r2SCAN meta-GGA gives GaAl3P2Sb2 [Cm] a lattice parameter along the a axis of 13.59 Å, a b lattice parameter of 4.112 Å and a lattice parameter c of 7.129 Å.
r2SCAN meta-GGA predicts that Sc3Rh2PdGa3 [P31m, No. 157] has a lattice parameter along the a axis of 7.189 Å and a lattice parameter c of 3.382 Å.
DFT (PBEsol) gives Mn3Fe4 [R3m, No. 160] (remark: not the ground state) a lattice parameter along the a axis of 2.427 Å, a lattice parameter c of 41.72 Å, a density of 9.089 g/cc, a mean distance to the closest neighbouring atom of 2.423 Å and a minimum nearest-neighbour distance of 2.415 Å.
r2SCAN meta-GGA gives P substituting for S (4-fold site) in Sc3S4 [P-1] (1 in 16) a lattice parameter along the a axis of 3.691 Å, a b lattice parameter of 6.385 Å, a lattice parameter c of 6.429 Å, an average of the 4 shortest interatomic distances from the doping site of 2.537 Å and an atomic volume change ΔΩ/Ω_0 of 0.778 %.
r2SCAN meta-GGA gives Co_Fe in V5MoFe2 [I4/mmm, No. 139] (12.5% Co) (remark: doubtful) a lattice parameter along the a axis of 5.912 Å, a lattice parameter c of 5.982 Å and an atomic volume change ΔΩ/Ω_0 of 3.983 %.
HSE06 hybrid DFT predicts that PbTiO3 [P21/m, No. 11] has a lattice parameter along the a axis of 3.839 Å, a b lattice parameter of 6.230 Å and a lattice parameter c of 6.823 Å.
HSE06 hybrid DFT gives P_Ga in hexagonal YGaO3 [P63cm, No. 185] (1 in 6) a lattice parameter along the a axis of 6.533 Å, a lattice parameter c of 10.84 Å, an average of the 5 shortest interatomic distances from the doping site of 2.093 Å and an atomic volume change ΔΩ/Ω_0 of 9.120 %.
r2SCAN meta-GGA gives Sn_In (site 5 of 5) in In5GaAs3Sb3 [Pmm2, No. 25] (1 in 10) a lattice parameter along the a axis of 4.458 Å, a b lattice parameter of 4.449 Å, a lattice parameter c of 18.82 Å, an average of the 4 shortest interatomic distances from the doping site of 2.763 Å and an atomic volume change ΔΩ/Ω_0 of 1.114 %.